Calculated properties

[PBEsol on rescaled r²SCAN geometries] orthorhombic titanium monosilicide (TiSi) (No. 62), C trapped at a vacancy of Si, carbon with 7 Ti and 2 Si in its coordination shell (remark: not checked against measurements): binding energy E_b between the vacancy and the C interstitial (zero-point vibrations omitted, positive if binding is favourable) = 2.45 eV, C–vacancy binding energy (relative to interstitial C, positive for attraction, with r2SCAN ZPE correction) = 2.51 eV